Computed values

r2SCAN meta-GGA run on MoBe (Cmcm), (010) surface finished: surface energy γ = 3.00 J/m2
r²SCAN+U run on CaNi₃(CO₃)₄ (112̄3) (R32) finished: surface energy γ = 0.76 J/m2